First-principles data

formula & case & functional & remark & result \\
\hline
Si(100)-(2×1), with one H on each dimer atom & etch step (*Si)2(*SiH)Si(OH) + H2O(g) → (*Si)(*SiH)Si(OH)2 + *SiH (H2O breaking the Si-Si back bond), 1.18 nm² cell & RPBE//r2SCAN+rVV10 & r2SCAN+rVV10 missed its lab check on barriers & activation energy E$_a$ with respect to the adsorbed reactant state 1.73 eV; ΔE$_{TS}$ vs. isolated reactants 1.58 eV; ΔE‡_rev 1.38 eV \\
amorphous SiO$_2$ with 4.1 OH/nm² & reaction OH* + Si(OH)(OtBu)3 → C12H27O4Si* + H2O (Si(OH)(OtBu)3 = tris(tert-butoxy)(hydroxy)silane), 1.45 nm² cell & HSE06-D3(BJ)//r2SCAN+rVV10 & r2SCAN+rVV10 missed its lab check on barriers; one patch of a glass that a learned potential made; the slab has a lower form & reaction barrier from the adsorbed state 1.56 eV; saddle-point energy relative to the isolated reactants -0.07 eV \\